DFT results

Task: estimate the hybrid DFT (HSE06) result for a Pb_{Si} center in stannite-type Cu2HgSiTe4 (substituted fraction x = 1/4) (remark: doubtful: it includes the strain energy of another functional's geometry).
Answer: substitution energy E_sub 0.4 eV